Within r²SCAN, Sc2Hf2Ag in I4/mmm is found to have a heat of formation of -0.06 eV/atom.
Within r2SCAN+U, GeWO₄ in #15 is found to have an electric field gradient (EFG) Vzz at germanium nuclei of 11.8 ×10²¹ V/m², an EFG asymmetry (Ge) of 0.51, a Ge quadrupolar coupling magnitude of 56.1 MHz, a highest Ge NQR frequency of 9.15 MHz, an electric field gradient (EFG) Vzz at tungsten nuclei of -19.2 ×10²¹ V/m² and an EFG asymmetry (W) of 0.66.
La4MgGa3 in P4/mmm was studied in r²SCAN, where its position of the reflectivity dip equals 610 nm and its reflectance at the dip equals 57 %.
Within r²SCAN, Ag2CdO4 in I41/a is found to have a single-crystal elastic constant C16 of 14.5 GPa.
CoSc₂Ge₂ in #12 was studied in r²SCAN, where its minimum cobalt–germanium bond distance d_min equals 2.31 angstrom and its minimum scandium–germanium bond distance d_min equals 2.73 angstrom.
Within r²SCAN, pyrochlore Sn₂Bi₂O₇ is found to have a ΔE(VB1–VB2) of 0.00 eV.
Within r2SCAN+U, Pu2O(AsO4)2 in C2221 is found to have an average Bader volume per Pu atom of 16.1 Å3, an average Bader volume per As atom of 8.0 Å3 and an average Bader volume per O atom of 17.1 Å3.
Within r²SCAN, Sc4Pt2Al in R-3m is found to have a cell volume per atom of 19.9 A^3/atom.
Within r²SCAN, olivine-type Mg₂GeSe₄ is found to have an average Bader volume per Mg atom of 6.2 Å3, an average Bader volume per Ge atom of 15.7 Å3 and an average Bader volume per Se atom of 35.0 Å3.
MnFeF4 in Pnc2 was studied in r2SCAN+U, where its heat of formation equals -2.73 eV/atom.
Ni₂CeGe₂ in #139 was studied in r²SCAN, where its optical dielectric constant (real part, 633 nm) equals -2.9 and its imaginary permittivity ε″ at 633 nm equals 12.
Within r2SCAN shifted to the HSE06 gap, Cs₄P₂Se₆·4H₂O in #58 is found to have a refractive index along the a axis at 589 nm of 2.01, a refractive index nb at 589 nm of 2.10 and a real part of the refractive index for E ∥ c at 589 nm of 2.13.
AlAuTe₂ in #49 was studied in r2SCAN+rVV10, where its bulk elastic modulus equals 20 GPa.
Within r²SCAN, Pt₇Ni₂La₃ in #166 is found to have an intraband plasma frequency of 2.87 eV, an rms Fermi velocity ⟨v_F²⟩^(1/2) of 3.27 ×10⁵ m/s, a product of resistivity and mean free path of 20.7 ×10⁻¹⁶ Ω m², a min. plasma freq. of 2.56 eV, a Drude plasma energy (maximum over directions) of 3.01 eV and a ρλ product along the best axis of 19.3 ×10⁻¹⁶ Ω m².
Within r2SCAN+rVV10, WMo3Se4S4 in P-6m2 is found to have a single-crystal elastic constant C11 of 214 GPa, a single-crystal elastic constant C12 of 51.5 GPa, a single-crystal elastic constant C13 of 10.8 GPa, a single-crystal elastic constant C33 of 49.0 GPa and a single-crystal elastic constant C44 of 15.8 GPa.
Within r²SCAN, UBiK₂O₆ in #83 is found to have a theoretical band gap of 1.11 eV.
ZnSr₃ in #123 was studied in r²SCAN (remark: metallic, and in good metals electrons carry most of the heat), where its electronic thermal conductivity from the Wiedemann–Franz law at 300 K equals 30 W/(m·K), its bulk/shear modulus ratio equals 1.49, its longitudinal sound velocity vL equals 3.17 km/s, its transverse elastic wave velocity vt equals 1.89 km/s, its Debye sound velocity vD equals 2.09 km/s, its θD equals 179 K and its minimum lattice thermal conductivity equals 0.32 W/(m·K).
Within HSE06, Bi₂AuCs in #10 is found to have a theoretical fundamental gap including spin–orbit effects of 0.00 eV.
Within r²SCAN, Hf₄GeN₂ in #63 is found to have a bulk elastic modulus of 198 GPa.
Within r2SCAN shifted to the HSE06 gap, V₉O₂₅P in #82 is found to have a refractive index at 589 nm (E ⊥ c) of 2.82 and a real part of the refractive index for E ∥ c at 589 nm of 3.06.
IrCa₂ in #12 was studied in r²SCAN, where its theoretical fundamental gap including spin–orbit effects equals 0.00 eV.
Hg3TeSe2 in Cc was studied in r2SCAN+rVV10, where its bulk elastic modulus equals 49 GPa.
SnZnTi in #38 was studied in r²SCAN, where its minimum zinc–tin bond distance d_min equals 2.73 angstrom, its minimum titanium–tin bond distance d_min equals 2.76 angstrom and its minimum titanium–zinc bond distance d_min equals 2.83 angstrom.
Within HSE06, LiUI4Cl2 in C2 is found to have a theoretical lowest direct bandgap of 1.75 eV.